{"compound": "CrNaN2", "space_group": "I-42d, tetragonal", "system": "ε_biax = -1.6% in the (001) plane", "method": "SevenNet-l3i5 (machine-learned potential)", "strain energy per atom [meV per atom]": 1.566, "mean biaxial stress (tension positive) [GPa]": -1.169}
{"compound": "SnGeO2", "space_group": "P4/nmm, tetragonal", "system": "under biaxial strain of +3% in the (001) plane, other dimensions fixed", "method": "r²SCAN+rVV10", "strain energy per atom [meV per atom]": 17.89, "mean biaxial stress (tension positive) [GPa]": 6.125}
{"compound": "PtHfS4", "space_group": "P2/m, monoclinic", "system": "under biaxial strain of +1.5% in the (100) plane, other dimensions fixed", "method": "PET-MAD-S 1.6+D3(BJ) (machine-learned potential)", "strain energy per atom [meV per atom]": 4.322, "mean biaxial stress (tension positive) [GPa]": 2.177}
{"compound": "cubic SrF2", "system": "ε_biax = +0.5% in the (110) plane", "method": "DFT (PBE)", "strain energy per atom [meV per atom]": 0.300, "mean biaxial stress (tension positive) [GPa]": 0.583}
{"compound": "SnFeCu2Se4", "space_group": "Fmm2, orthorhombic", "system": "ε_biax = -2.4% in the (100) plane", "method": "MACE-MPA-0 (machine-learned potential)", "strain energy per atom [meV per atom]": 7.349, "mean biaxial stress (tension positive) [GPa]": -2.070}
{"compound": "HfSeTe", "system": "two-dimensional crystal, +3% in-plane biaxial strain", "method": "DFT (PBEsol)", "remark": "doubtful", "strain energy per atom [meV per atom]": 14.64}
{"compound": "In2Zn3S6", "space_group": "P3m1, trigonal", "system": "ε_biax = +3.6% in the (0001) plane", "method": "PBE+D3(BJ)", "strain energy per atom [meV per atom]": 17.78, "mean biaxial stress (tension positive) [GPa]": 3.406}
{"compound": "ZrTiSnSe6", "system": "sheet, +1.2% biaxial strain in its plane", "method": "MACE-MPA-0 (machine-learned potential)", "strain energy per atom [meV per atom]": 2.418, "average in-plane stress (tensile positive) [N/m]": 0.753}
{"compound": "Hf3ZrS8", "space_group": "C2/m", "system": "-0.8% uniaxial strain along [001]", "method": "PET-OMat-S+D3(BJ) (machine-learned potential)", "strain energy per atom [meV per atom]": 0.557, "uniaxial stress (tension positive) [GPa]": -1.021}
{"compound": "beta-Ge3N4", "system": "ε_biax = -1% in the (0001) plane", "method": "DFT (PBE)", "remark": "doubtful", "strain energy per atom [meV per atom]": 3.564}
{"compound": "Al4W", "space_group": "Cm, monoclinic", "system": "under biaxial strain of +1% in the (010) plane, other dimensions fixed", "method": "PET-OMat-S (machine-learned potential)", "strain energy per atom [meV per atom]": 2.814, "mean biaxial stress (tension positive) [GPa]": 2.746}
{"compound": "anduoite (RuAs2)", "system": "under biaxial strain of +2.4% in the (001) plane, other dimensions fixed", "method": "MACE-MPA-0 (machine-learned potential)", "strain energy per atom [meV per atom]": 24.61, "mean biaxial stress (tension positive) [GPa]": 8.843}
{"compound": "Zn2SSe", "space_group": "P3m1", "system": "-1.2% biaxial strain in the (0001) plane", "method": "DFT (PBEsol)", "strain energy per atom [meV per atom]": 2.942, "mean biaxial stress (tension positive) [GPa]": -1.764}
{"compound": "Nb3Ta2C5", "space_group": "R-3m, rhombohedral", "system": "ε_biax = +1% in the (0001) plane", "method": "PET-OMat-S (machine-learned potential)", "strain energy per atom [meV per atom]": 3.445, "mean biaxial stress (tension positive) [GPa]": 4.842}
{"compound": "NbTaO5", "space_group": "Pmm2, orthorhombic", "system": "shear strain of +3.6% between the [100] and [010] directions", "method": "DFT (PBEsol)", "strain energy per atom [meV per atom]": 1.146, "stress in shear [GPa]": 0.731}
{"compound": "GaIn3Se3S", "space_group": "P3m1, trigonal", "system": "ε_biax = -1% in the (0001) plane", "method": "PBE+D3(BJ)", "strain energy per atom [meV per atom]": 1.676, "mean biaxial stress (tension positive) [GPa]": -0.899}
{"compound": "Ga6In2Te3Se5", "space_group": "P3m1, trigonal", "system": "shear strain of +1.2% between the [1-100] and [0001] directions", "method": "PBE+D3(BJ)", "strain energy per atom [meV per atom]": 0.122, "stress in shear [GPa]": 0.121}
{"compound": "NbTaO4", "space_group": "P2_1/c, monoclinic", "system": "under biaxial strain of +3.6% in the (100) plane, other dimensions fixed", "method": "SevenNet-l3i5 (machine-learned potential)", "strain energy per atom [meV per atom]": 48.57, "mean biaxial stress (tension positive) [GPa]": 16.22}
{"compound": "Hf3ZrO8", "space_group": "P-4m2", "system": "+0.8% biaxial strain in the (100) plane", "method": "DFT (PBEsol)", "strain energy per atom [meV per atom]": 1.323, "mean biaxial stress (tension positive) [GPa]": 2.476}
{"compound": "rutile TiO2", "system": "+1.2% uniaxial strain parallel to [001]", "method": "PET-OMAD-S (machine-learned potential)", "strain energy per atom [meV per atom]": 1.603, "uniaxial stress (tension positive) [GPa]": 4.213}
{"compound": "PtRhRu2", "space_group": "P3m1, trigonal", "system": "-1.2% uniaxial strain parallel to [1-100]", "method": "DFT (PBEsol)", "strain energy per atom [meV per atom]": 2.655, "uniaxial stress (tension positive) [GPa]": -5.317}
{"compound": "alpha-LiFeO2-type InLiO2", "system": "under biaxial strain of -3.6% in the (001) plane, other dimensions fixed", "method": "DFT (PBEsol)", "strain energy per atom [meV per atom]": 36.08, "mean biaxial stress (tension positive) [GPa]": -15.87}
{"compound": "NbNaO3", "space_group": "R3m, rhombohedral", "system": "ε_biax = +0.8% in the (0001) plane", "method": "DFT (PBE)", "strain energy per atom [meV per atom]": 1.207, "mean biaxial stress (tension positive) [GPa]": 1.977}
{"compound": "PdPt3GeSi3", "space_group": "Pm, monoclinic", "system": "ε_biax = -0.5% in the (010) plane", "method": "PET-MAD-S 1.6 (machine-learned potential)", "strain energy per atom [meV per atom]": 0.452, "mean biaxial stress (tension positive) [GPa]": -0.880}
{"compound": "Ni12FeMn3", "space_group": "P4/mmm, tetragonal", "system": "ε_biax = +4.5% in the (001) plane", "method": "SevenNet-l3i5 (machine-learned potential)", "strain energy per atom [meV per atom]": 22.39, "mean biaxial stress (tension positive) [GPa]": 6.424}
{"compound": "zinc-blende AlAs", "space_group": "F-43m", "system": "+2.4% uniaxial strain along [001]", "method": "CHGNet 0.3.0 (machine-learned potential)", "strain energy per atom [meV per atom]": 0.602, "uniaxial stress (tension positive) [GPa]": 0.404}
{"compound": "P-AuBr", "system": "-1.5% uniaxial strain parallel to [100]", "method": "PBE+D3(BJ)", "strain energy per atom [meV per atom]": 0.288, "uniaxial stress (tension positive) [GPa]": -0.254}
{"compound": "PtCoFe6", "space_group": "P4/mmm, tetragonal", "system": "ε_biax = +3% in the (001) plane", "method": "PET-OMat-S (machine-learned potential)", "strain energy per atom [meV per atom]": 11.96, "mean biaxial stress (tension positive) [GPa]": 5.177}
{"compound": "FeNi3B4", "space_group": "Pm", "system": "+3.6% shear strain between [010] and [001]", "method": "DFT (PBE)", "remark": "doubtful: it includes the strain energy of another functional's geometry", "strain energy per atom [meV per atom]": 5.541}
{"compound": "NbLiO3", "space_group": "C2/m, monoclinic", "system": "+1.6% uniaxial strain parallel to [010]", "method": "PET-OMat-S (machine-learned potential)", "strain energy per atom [meV per atom]": 1.431, "uniaxial stress (tension positive) [GPa]": 2.257}
{"compound": "Li3Fe3PdO8", "space_group": "R-3m", "system": "-1.6% biaxial strain in the (0001) plane", "method": "MACE-MPA-0 (machine-learned potential)", "strain energy per atom [meV per atom]": 4.999, "mean biaxial stress (tension positive) [GPa]": -4.766}
{"compound": "rock-salt RbF", "system": "ε_biax = -3% in the (110) plane", "method": "DFT (PBE)", "strain energy per atom [meV per atom]": 6.341, "mean biaxial stress (tension positive) [GPa]": -1.478}